[DFT (r2SCAN)] tetragonal ZrNpBaCsO6 (space group P4/nmm, tetragonal): mean atomic volume = 15.8 Å^3/atom
[DFT (r2SCAN)] rhombohedral PbPdRh3Gd (space group R3m, rhombohedral): total magnetic moment per atom = 1.13 μ_B/atom
[DFT (PBE)] MgZr3Cu4 (space group Im-3m): theoretical density = 6.67 g/cm3, E_coh = 4.38 eV per atom, electronic density of states at the Fermi level N(EF) = 0.85 per eV per atom
[DFT (r2SCAN)] tetragonal CrFeCoS4 (space group P4122, tetragonal): mean atomic volume = 17.3 Å^3/atom
[hybrid DFT (HSE06)] tetragonal BiRa2O3I (space group P4/nmm, tetragonal): calculated band gap = 2.04 eV
[DFT (r2SCAN)] hexagonal GaCo4Y (space group P-6m2, hexagonal): mean atomic volume = 14.2 Å^3/atom
[DFT (LDA)] tetragonal Fe2KS2 (space group I4/mmm, tetragonal): calculated band gap = 0.00 eV
[DFT (r2SCAN)] hexagonal PtYGe (space group P-6m2, hexagonal): calculated band gap = 0.00 eV
[hybrid DFT (HSE06)] RbCuSe (space group P63/mmc): calculated minimum direct energy gap = 1.31 eV
[r2SCAN+U] tetragonal FeAgCs2F6 (space group P4/mmm, tetragonal): total magnetic moment per atom = 0.00 μ_B/atom
[the RPA on formation and cohesion (on PBEsol's orbitals)] Pd2GaSn (space group P63/mmc) (remark: from white Sn): formation energy from exact exchange plus RPA correlation (EXX+RPA) = -0.61 eV per atom
[DFT (r2SCAN)] trigonal calcium carbonate (space group P3221, trigonal): formation energy from the elements = -2.42 eV per atom [measured: CaCO3 (phase not stated): formation enthalpy -1207.1 kJ/mol, or -2.5022 eV/atom (298 K, polymorph not named, listed separately from calcite)]
[r2SCAN+U] hexagonal H3OVBr3 (space group P63, hexagonal): maximum local moment m_max = 2.57 μ_B, volume magnetization μ0M = 0.00 T, energetic preference for ferromagnetism over the lowest-lying alternative ordering = -65 meV per magnetic atom
[DFT (r2SCAN)] tetragonal CrKS (space group P4/nmm, tetragonal): formation energy from the elements = -0.79 eV per atom
[DFT (r2SCAN)] monoclinic ScSr2KSe4 (space group P2/c, monoclinic): mean atomic volume = 28.5 Å^3/atom
[DFT (PBE)] rhombohedral Bi2Si3O9 (space group R3, rhombohedral): mean atomic volume = 18.3 Å^3/atom